formula & method & remark & electronic dielectric constant & ε(0) \\
\hline
non-crystalline Se-Ge-Ga (25 at.% Ge and 15 at.% Ga, balance Se) & r²SCAN+rVV10 & a learned potential made the glass & 7.56 & 13.2 \\
non-crystalline hafnium lanthanum oxide (Hf0.85La0.15O1.925) & r²SCAN+rVV10 & a learned potential made the glass & 4.32 & 20.6 \\
amorphous Si62Ba38 oxide & r²SCAN+rVV10 & a learned potential made the glass & 2.68 & 9.08 \\
non-crystalline silicon aluminum boron barium oxide (Al/(Si+Al+B+Ba) = 0.3, B/(Si+Al+B+Ba) = 0.1, Ba/(Si+Al+B+Ba) = 0.08) & r²SCAN+rVV10 & a learned potential made the glass & 2.38 & 6.24 \\
amorphous Al78Ta14Zr8 oxide & r²SCAN+rVV10 & a learned potential made the glass & 3.25 & 11.1 \\
amorphous In68Mg18Al14 oxide & r²SCAN+rVV10 & a learned potential made the glass & 3.99 & 14.2 \\
amorphous Nb62Ti20Al11Si7 oxide & r²SCAN+rVV10 & a learned potential made the glass & 4.48 & 21.7 \\
non-crystalline hafnium silicon lanthanum oxide (Si/(Hf+Si+La) = 0.21, La/(Hf+Si+La) = 0.11) & r²SCAN+rVV10 & a learned potential made the glass & 3.84 & 17.8 \\
non-crystalline zirconium hafnium tantalum oxide (Hf/(Zr+Hf+Ta) = 0.31, Ta/(Zr+Hf+Ta) = 0.23) & r²SCAN+rVV10 & a learned potential made the glass & 4.57 & 21.6 \\
amorphous Si94La6 oxide & r²SCAN+rVV10 & a learned potential made the glass; the cells have voids & 2.21 & 4.44 \\
non-crystalline Si19.43O55.48Na17.67Ca3.89Mg2.83Al0.71 & r²SCAN+rVV10 & a learned potential made the glass; the cells have voids & 2.38 & 7.32 \\
amorphous Si58La30Ca12 oxide & r²SCAN+rVV10 & a learned potential made the glass & 2.98 & 10.9 \\
non-crystalline titanium lanthanum oxide (La/(Ti+La) = 0.34) & r²SCAN+rVV10 & a learned potential made the glass & 4.86 & 27.2 \\
non-crystalline niobium hafnium tellurium oxide (Hf/(Nb+Hf+Te) = 0.33, Te/(Nb+Hf+Te) = 0.07) & r²SCAN+rVV10 & a learned potential made the glass & 4.53 & 22.2 \\
non-crystalline SiYBON (18.9 at.% Si, 14.7 at.% Y, 8.4 at.% B, 29 at.% O and 29 at.% N) & r²SCAN+rVV10 & a learned potential made the glass & 3.86 & 11.8 \\
non-crystalline aluminum hafnium niobium oxide (Hf/(Al+Hf+Nb) = 0.2, Nb/(Al+Hf+Nb) = 0.12) & r²SCAN+rVV10 & a learned potential made the glass & 3.55 & 14.0 \\